Computed values

Calculations on YScCuS2Te2O14 (space group P1) with PBEsol (remark: doubtful: the cell and its end members may not have kept one structure) yield an Y2CuS2Te2O14–Sc2CuS2Te2O14 mixing energy (P-1 endmembers as reference) of 18.75 meV/atom.